Q: What does r2SCAN+SOC give for an antimony-on-bismuth substitution (site 1 of 2) in Bi2Ba2O7 (Imma) (1/8 substitution) (remark: doubtful: it includes the strain energy of another functional's geometry)?
A: The substitutional energy is -2.69 eV.

Task: estimate the vdW-DF2 result for an antimony-on-germanium substitution (next to 3 In) in In2Ba3Ge4 (C2/m) (1/12 substitution) (remark: doubtful: it includes the strain energy of another functional's geometry).
Answer: substitutional energy -0.29 eV

Q: What does GGA-PBEsol give for a lead-on-tin substitution in Sn2KI5 (Fmmm) (1/8 substitution)?
A: The substitutional energy is -0.35 eV.

Task: estimate the GGA-PBEsol result for a gallium-on-silver substitution in chalcopyrite AlAgSe2 (I-42d) (1/8 substitution).
Answer: substitutional energy 0.87 eV